With harmonic transition-state theory on RPBE//rev-vdW-DF2, we obtain for the reaction RuO(Cp)* → RuO* + (Cp)* on Ru(10-11) (remark: DFT didn't follow the whole path) a log₁₀ of the forward rate constant k$_{f}$ (s⁻¹) at 200 °C of 3.7, a log₁₀ of the forward rate constant k$_{f}$ (s⁻¹) at 300 °C of 5.2, a log₁₀ of the forward rate constant k$_{f}$ (s⁻¹) at 400 °C of 6.4 and a log10 of the reverse rate constant in s⁻¹ at 300 °C, per site at unit coverages of 6.8.

Calculations on the reaction CHNH* → CH* + NH* on Si/Ti-terminated Ti5Si3(0001) with harmonic transition-state theory on rev-vdW-DF2 (remark: this method missed its lab check on barriers; the program warned about an electronic state) yield a log₁₀ of the forward rate constant k$_{f}$ (s⁻¹) at 200 °C of 3.3, a log₁₀ of the forward rate constant k$_{f}$ (s⁻¹) at 300 °C of 5.1, a log₁₀ of the forward rate constant k$_{f}$ (s⁻¹) at 400 °C of 6.4 and a log10 of the reverse rate constant in s⁻¹ at 300 °C, per site at unit coverages of -6.6.

With harmonic transition-state theory on optB88-vdW//rev-vdW-DF2, we obtain for dissociation of adsorbed TiI$_{2}$ into TiI* and I* on Si-terminated C54 TiSi$_{2}$(111) (remark: the same calculation in rev-vdW-DF2 missed its lab check on barriers) a log₁₀ of the forward rate constant k$_{f}$ (s⁻¹) at 200 °C of 9.7, a log₁₀ of the forward rate constant k$_{f}$ (s⁻¹) at 300 °C of 10.1, a log₁₀ of the forward rate constant k$_{f}$ (s⁻¹) at 400 °C of 10.4 and a log10 of the reverse rate constant in s⁻¹ at 300 °C, per site at unit coverages of 11.5.

With harmonic transition-state theory on r2SCAN+rVV10//rev-vdW-DF2, we obtain for CH$_{3}$CH$_{2}$C(O)CHCHCHCH(ads) → CH$_{3}$CHC(O)CHCHCHCH(ads) + H(ads) on the Ir(111) surface (remark: the same calculation in rev-vdW-DF2 missed its lab check on barriers) a log₁₀ of the forward rate constant k$_{f}$ (s⁻¹) at 200 °C of 9.4, a log₁₀ of the forward rate constant k$_{f}$ (s⁻¹) at 300 °C of 9.9, a log₁₀ of the forward rate constant k$_{f}$ (s⁻¹) at 400 °C of 10.2 and a log10 of the reverse rate constant in s⁻¹ at 300 °C, per site at unit coverages of 4.6.

With harmonic transition-state theory on rev-vdW-DF2, we obtain for formation of cyclo[C(CHCH$_{2}$)CHCH(O)CHCHCH]* and H* from cyclo[C(CHCH$_{3}$)CHCH(O)CHCHCH]* on the Mo(111) facet (remark: this method missed its lab check on barriers) a log₁₀ of the forward rate constant k$_{f}$ (s⁻¹) at 200 °C of 11.1, a log₁₀ of the forward rate constant k$_{f}$ (s⁻¹) at 300 °C of 11.5, a log₁₀ of the forward rate constant k$_{f}$ (s⁻¹) at 400 °C of 11.7 and a log10 of the reverse rate constant in s⁻¹ at 300 °C, per site at unit coverages of 6.9.

With harmonic transition-state theory on RPBE//rev-vdW-DF2, we obtain for the surface step CH$_{2}$C(N)CHO* + O* → CH$_{2}$C(N)CO* + OH* on the (111) face of copper a log10 k$_{fwd}$ (s⁻¹ per site, unit coverages) at 200 °C of 0.8, a log10 k$_{fwd}$ (s⁻¹ per site, unit coverages) at 300 °C of 3.1, a log10 k$_{fwd}$ (s⁻¹ per site, unit coverages) at 400 °C of 4.8 and a log10 of the reverse rate constant in s⁻¹ at 300 °C, per site at unit coverages of 4.5.

Calculations on the reaction CCHCHCHCC* → CCHCHCHC* + C* on Rh(111) with harmonic transition-state theory on rev-vdW-DF2 (remark: this method missed its lab check on barriers) yield a log₁₀ of the forward rate constant k$_{f}$ (s⁻¹) at 200 °C of 4.7, a log₁₀ of the forward rate constant k$_{f}$ (s⁻¹) at 300 °C of 6.1, a log₁₀ of the forward rate constant k$_{f}$ (s⁻¹) at 400 °C of 7.1 and a log10 of the reverse rate constant in s⁻¹ at 300 °C, per site at unit coverages of 2.0.

Calculations on the reaction Ru(acac)2(CO)2* → Ru(acac)(CO)2* + acac* on Al-terminated RuAl(100) (acac: acetylacetonate) with harmonic transition-state theory on rev-vdW-DF2 (remark: this method missed its lab check on barriers) yield a log₁₀ of the forward rate constant k$_{f}$ (s⁻¹) at 200 °C of 9.7, a log₁₀ of the forward rate constant k$_{f}$ (s⁻¹) at 300 °C of 10.6, a log₁₀ of the forward rate constant k$_{f}$ (s⁻¹) at 400 °C of 11.2, a log10 of the reverse rate constant in s⁻¹ at 300 °C, per site at unit coverages of -8.9 and a log10 of the reactive sticking coefficient at 300 °C of 0.0.

With harmonic transition-state theory on rev-vdW-DF2, we obtain for CHC(CH)CH* dissociation to CHCCH* and CH* on the silicon-terminated hexagonal MoSi$_{2}$(10-11) surface (remark: this method missed its lab check on barriers; the surface itself rearranges) a log₁₀ of the forward rate constant k$_{f}$ (s⁻¹) at 200 °C of -0.3, a log₁₀ of the forward rate constant k$_{f}$ (s⁻¹) at 300 °C of 2.2, a log₁₀ of the forward rate constant k$_{f}$ (s⁻¹) at 400 °C of 3.9 and a log10 of the reverse rate constant in s⁻¹ at 300 °C, per site at unit coverages of 1.5.

With harmonic transition-state theory on rev-vdW-DF2, we obtain for the reaction Al(CH3)3* → Al(CH3)2* + CH3* on Al/Sc-terminated Al3Sc(111) precovered with 16.4 Al per nm² (1.16 nm² cell) (remark: this method missed its lab check on clean surfaces' barriers; the surface itself rearranges; an adsorbed state may be short-lived; only an estimate, as no saddle converged) a log₁₀ of the forward rate constant k$_{f}$ (s⁻¹) at 200 °C of 12.7, a log₁₀ of the forward rate constant k$_{f}$ (s⁻¹) at 300 °C of 12.8 and a log₁₀ of the forward rate constant k$_{f}$ (s⁻¹) at 400 °C of 12.8.

Calculations on the reaction Al(CH3CH(CH2)CH3)(N(CH3)2)* → Al(N(CH3)2)* + CH3CH(CH2)CH3* on Al-terminated Al3Ta(110) with harmonic transition-state theory on rev-vdW-DF2 (remark: this method missed its lab check on barriers) yield a log₁₀ of the forward rate constant k$_{f}$ (s⁻¹) at 200 °C of 1.5, a log₁₀ of the forward rate constant k$_{f}$ (s⁻¹) at 300 °C of 3.3, a log₁₀ of the forward rate constant k$_{f}$ (s⁻¹) at 400 °C of 4.6 and a log10 of the reverse rate constant in s⁻¹ at 300 °C, per site at unit coverages of 10.6.

With harmonic transition-state theory on r2SCAN+rVV10//rev-vdW-DF2, we obtain for the carbon-depositing step CH$_{3}$N(C)CH$_{2}$CH$_{2}$N* → CH$_{3}$NCH$_{2}$CH$_{2}$N* + C* on mixed aluminum/nickel-terminated NiAl(110) (remark: the same calculation in rev-vdW-DF2 missed its lab check on barriers) a log₁₀ of the forward rate constant k$_{f}$ (s⁻¹) at 200 °C of 0.0, a log₁₀ of the forward rate constant k$_{f}$ (s⁻¹) at 300 °C of 2.2, a log₁₀ of the forward rate constant k$_{f}$ (s⁻¹) at 400 °C of 3.8 and a log10 of the reverse rate constant in s⁻¹ at 300 °C, per site at unit coverages of 2.3.

Calculations on the decomposition of adsorbed SiI$_{3}$N(C(CH$_{3}$)(NCH$_{3}$))(CH$_{3}$) to adsorbed N,N'-dimethylacetamidinate and adsorbed SiI$_{3}$ over Si-terminated NiSi$_{2}$(111) (Me-amd: N,N'-dimethylacetamidinate) with harmonic transition-state theory on r2SCAN+rVV10//rev-vdW-DF2 (remark: the same calculation in rev-vdW-DF2 missed its lab check on barriers; a lower, chelated state may have been missed; only an estimate, as no saddle converged) yield a log₁₀ of the forward rate constant k$_{f}$ (s⁻¹) at 200 °C of 12.6, a log₁₀ of the forward rate constant k$_{f}$ (s⁻¹) at 300 °C of 12.9 and a log₁₀ of the forward rate constant k$_{f}$ (s⁻¹) at 400 °C of 13.1.

With harmonic transition-state theory on rev-vdW-DF2, we obtain for the reaction Rh(Me-amd)(CO)2* → Rh(CH3NC(CH2)NCH3)(CO)2* + H* on Si-terminated MnP-type RhSi(011) (axes b < a < c) (Me-amd: N,N'-dimethylacetamidinate) (remark: this method missed its lab check on barriers) a log₁₀ of the forward rate constant k$_{f}$ (s⁻¹) at 200 °C of 1.2, a log₁₀ of the forward rate constant k$_{f}$ (s⁻¹) at 300 °C of 3.0, a log₁₀ of the forward rate constant k$_{f}$ (s⁻¹) at 400 °C of 4.2, a log10 of the reverse rate constant in s⁻¹ at 300 °C, per site at unit coverages of 4.3 and a log10 of the reactive sticking coefficient at 300 °C of 0.0.

With harmonic transition-state theory on rev-vdW-DF2, we obtain for the step in which adsorbed AlH$_{2}$ and adsorbed CuCl react to give adsorbed AlH$_{2}$Cl and adsorbed Cu on Al-terminated θ-CuAl$_{2}$(001) (remark: this method missed its lab check on barriers; the saddle is only one stage's, and another may be higher; a lower minimum lies just before the saddle; DFT didn't follow the whole path) a log10 k$_{fwd}$ (s⁻¹ per site, unit coverages) at 200 °C of 9.1, a log10 k$_{fwd}$ (s⁻¹ per site, unit coverages) at 300 °C of 9.7 and a log10 k$_{fwd}$ (s⁻¹ per site, unit coverages) at 400 °C of 10.1.

Calculations on the reaction CoCp(CO)2* + O* → CoCp(CO)* + CO2* on Co(0001) with harmonic transition-state theory on rev-vdW-DF2 (remark: this method missed its lab check on barriers; only an estimate, as no saddle converged) yield a log10 k$_{fwd}$ (s⁻¹ per site, unit coverages) at 200 °C of 3.2, a log10 k$_{fwd}$ (s⁻¹ per site, unit coverages) at 300 °C of 5.0, a log10 k$_{fwd}$ (s⁻¹ per site, unit coverages) at 400 °C of 6.2 and a log10 of the reverse rate constant in s⁻¹ at 300 °C, per site at unit coverages of 10.2.

Calculations on the surface reaction Al(CH$_{3}$)$_{3}$Cl_ads → Al(CH$_{3}$)$_{2}$Cl_ads + CH$_{3}$_ads on Al$_{3}$Ti(110), Al termination with harmonic transition-state theory on optB88-vdW//rev-vdW-DF2 (remark: the same calculation in rev-vdW-DF2 missed its lab check on barriers) yield a log₁₀ of the forward rate constant k$_{f}$ (s⁻¹) at 200 °C of 8.4, a log₁₀ of the forward rate constant k$_{f}$ (s⁻¹) at 300 °C of 9.0 and a log₁₀ of the forward rate constant k$_{f}$ (s⁻¹) at 400 °C of 9.4.

Calculations on the SiF$_{2}$(CH$_{3}$)$_{2}$* fragmentation step giving SiF$_{2}$CH$_{3}$* + CH$_{3}$* on an W(110) slab with harmonic transition-state theory on rev-vdW-DF2 (remark: this method missed its lab check on barriers; the saddle is mainly another motion than the bond's breaking) yield a log₁₀ of the forward rate constant k$_{f}$ (s⁻¹) at 200 °C of 5.1, a log₁₀ of the forward rate constant k$_{f}$ (s⁻¹) at 300 °C of 6.1, a log₁₀ of the forward rate constant k$_{f}$ (s⁻¹) at 400 °C of 6.9, a log10 of the reverse rate constant in s⁻¹ at 300 °C, per site at unit coverages of -2.8 and a log10 of the reactive sticking coefficient at 300 °C of -6.5.

With harmonic transition-state theory on rev-vdW-DF2, we obtain for the reaction Co(CO)(NO)* → Co(NO)* + CO* on Al/Co-terminated CoAl(110) (remark: this method missed its lab check on barriers) a log₁₀ of the forward rate constant k$_{f}$ (s⁻¹) at 200 °C of 10.4, a log₁₀ of the forward rate constant k$_{f}$ (s⁻¹) at 300 °C of 11.1, a log₁₀ of the forward rate constant k$_{f}$ (s⁻¹) at 400 °C of 11.6 and a log10 of the reverse rate constant in s⁻¹ at 300 °C, per site at unit coverages of 9.7.

Calculations on the reaction Hf(HN(CH3)2)(N(CH3)2)N* → Hf(N(CH3)2)N* + HN(CH3)2* on Hf/N-terminated HfN(100) with harmonic transition-state theory on rev-vdW-DF2 (remark: this method missed its lab check on barriers; the program warned about an electronic state) yield a log₁₀ of the forward rate constant k$_{f}$ (s⁻¹) at 200 °C of 4.8, a log₁₀ of the forward rate constant k$_{f}$ (s⁻¹) at 300 °C of 6.0, a log₁₀ of the forward rate constant k$_{f}$ (s⁻¹) at 400 °C of 6.9 and a log10 of the reverse rate constant in s⁻¹ at 300 °C, per site at unit coverages of 8.7.

With harmonic transition-state theory on optB88-vdW//rev-vdW-DF2, we obtain for the reaction Ni(cyclo[CCHCHCHCH])(NO)* → Ni(NO)* + cyclo[CCHCHCHCH]* on Ni(111) (remark: the same calculation in rev-vdW-DF2 missed its lab check on barriers; a ligand is bound by another atom than usual; close to its periodic image, so may depend on the cell's size) a log₁₀ of the forward rate constant k$_{f}$ (s⁻¹) at 200 °C of 0.2, a log₁₀ of the forward rate constant k$_{f}$ (s⁻¹) at 300 °C of 2.4, a log₁₀ of the forward rate constant k$_{f}$ (s⁻¹) at 400 °C of 4.0 and a log10 of the reverse rate constant in s⁻¹ at 300 °C, per site at unit coverages of 11.5.

With harmonic transition-state theory on optB88-vdW//rev-vdW-DF2, we obtain for the Mo(NH$_{2}$)Cl$_{4}$(ad) → Mo(HCl)(NH)Cl$_{3}$(ad) step on the Mo/N termination of β-Mo$_{2}$N(001) (remark: the same calculation in rev-vdW-DF2 missed its lab check on barriers) a log₁₀ of the forward rate constant k$_{f}$ (s⁻¹) at 200 °C of -2.5, a log₁₀ of the forward rate constant k$_{f}$ (s⁻¹) at 300 °C of 0.3, a log₁₀ of the forward rate constant k$_{f}$ (s⁻¹) at 400 °C of 2.3 and a log10(k$_{rev}$/s⁻¹) at 300 °C of 9.7.

With harmonic transition-state theory on rev-vdW-DF2, we obtain for the reaction Ti(CH3CH(CH3)O)3(CH3C(CH3)O)* → Ti(CH3CH(CH3)O)3* + CH3C(CH3)O* on Al-terminated γ-TiAl(110) (remark: this method missed its lab check on barriers; the barrier may be too low, as DFT didn't follow the whole path) a log₁₀ of the forward rate constant k$_{f}$ (s⁻¹) at 200 °C of 2.1, a log₁₀ of the forward rate constant k$_{f}$ (s⁻¹) at 300 °C of 4.1, a log₁₀ of the forward rate constant k$_{f}$ (s⁻¹) at 400 °C of 5.5 and a log10 of the reverse rate constant in s⁻¹ at 300 °C, per site at unit coverages of 2.3.

Calculations on SiHF$_{2}$(a) → SiF$_{2}$(a) + H(a) on the Si-terminated (112) face of the tetragonal polymorph of WSi$_{2}$ with harmonic transition-state theory on RPBE//rev-vdW-DF2 yield a log₁₀ of the forward rate constant k$_{f}$ (s⁻¹) at 200 °C of 5.0, a log₁₀ of the forward rate constant k$_{f}$ (s⁻¹) at 300 °C of 6.2, a log₁₀ of the forward rate constant k$_{f}$ (s⁻¹) at 400 °C of 7.1 and a log10 of the reverse rate constant in s⁻¹ at 300 °C, per site at unit coverages of 6.0.